DFT results

tetragonal Pt6SiSb [P4/mmm]
functional: TM
volume: 15.4 Å³/atom

PdGaF6 [C2/m]
functional: mTASK
remark: doubtful: the average over energy may be far from the value at the Fermi level itself, and can even change the other way
density of states within about 0.2 eV of the Fermi level: 0.673 states/eV per atom

trigonal CaBAsO5 [P3121]
functional: HSE06
lattice constant a: 6.833 Å
lattice constant c: 6.903 Å
density: 3.673 g/cm³
mean distance to the nearest neighbour: 1.649 Å
observed: CaBAsO5 (hexagonal): density 3.7 g/cm³

CuBSeS [P-4]
functional: r2SCAN
electron effective mass: 0.48 m_e

tetragonal Sr2CoO2ClI [I4mm]
functional: PBEsol+DMFT
calculated band gap: 3.06 eV

monoclinic BeZn3S3Se [Cm]
functional: PBEsol
transverse speed of sound in a polycrystal: 2.939 km/s
elastic Debye temperature: 368.3 K

orthorhombic Nb2Pd2GeSi [Pmc21]
functional: PBEsol
remark: without LO-TO splitting
highest zone-center phonon: 391 cm-1

orthorhombic Pd6CoAl2 [Fmmm]
functional: PBEsol
longest distance from Al to its first shell of neighbours: 2.977 Å